Calculated properties

crystal	system	method	remark	NQCC C_Q for ¹⁷O [MHz]
amorphous form of InGaZnO4	O atom (bonded to 1 In and 2 Ga at 1.87 to 2.15 Å), quenched sample no. 1, free of defects	HSE06 on r2SCAN geometries	such values missed their lab check; a learned potential made the glass	5.71
amorphous In-Ga-Zn oxide (In:Ga:Zn = 3:1:1)	O atom (bonded to 2 In and 1 Ga; 3.80 Å from the defect) at interstitial H (charge +1; as a hydroxyl; nearest metals In at 2.4 Å, In at 2.5 Å, In at 2.6 Å, Ga at 3.1 Å and In at 3.1 Å)	HSE06 on r2SCAN geometries	such values missed their lab check; a learned potential made the glass; the sign means little, as η is near 1	3.68
amorphous In-Ga-Zn oxide (In:Ga:Zn = 2:1:1)	O atom (bonded to 2 In, 1 Ga and 1 Zn at 1.93 to 2.24 Å), defect-free, quenched sample 3	HSE06 on r2SCAN geometries	such values missed their lab check; a learned potential made the glass	-1.17